Computed values

r2SCAN+U predicts that monoclinic SrZnNiO3 [C2/m, No. 12] (remark: the magnetic order is undecided) has a net magnetization of 0.33 Bohr magnetons per atom.
rev-vdW-DF2 predicts that trigonal HfTi2S6 [P-31m, No. 162] has a net magnetization of 0.00 Bohr magnetons per atom.
r2SCAN+rVV10 gives orthorhombic MgAl2TiO6 [Pna21, No. 33] a net magnetization of 0.00 Bohr magnetons per atom.
r²SCAN gives Ta2Mn3Co [P63/mmc] a net magnetization of 0.00 Bohr magnetons per atom.
r2SCAN+U predicts that monoclinic LiV8O12 [Cc, No. 9] has a net magnetization of 0.00 Bohr magnetons per atom.
r²SCAN predicts that pseudobrookite Ga2TiO5 has a net magnetization of 0.00 Bohr magnetons per atom.
r²SCAN gives hexagonal Zn3PtO5 [P63/mmc, No. 194] a net magnetization of 0.00 Bohr magnetons per atom.
r²SCAN predicts that tetragonal IrCu2Ag [P4/mmm, No. 123] (remark: the magnetic order is undecided) has a net magnetization of 0.16 Bohr magnetons per atom.